Q: What does r2SCAN meta-GGA give for an O atom (bonded to 3 Ga; 3.76 Å from the defect) at interstitial H (charge +1; as a hydroxyl; nearest metals Ga at 2.5 Å, In at 2.6 Å, In at 2.7 Å, In at 2.9 Å and Ga at 2.9 Å) in amorphous InGaZnO₄ (a-InGaZnO₄) (remark: such values missed their lab check; a learned potential made the glass; includes a lasting rearrangement of the glass)?
A: The ¹⁷O quadrupolar coupling constant C_Q is 4.90 MHz and the EFG tensor asymmetry is 0.36.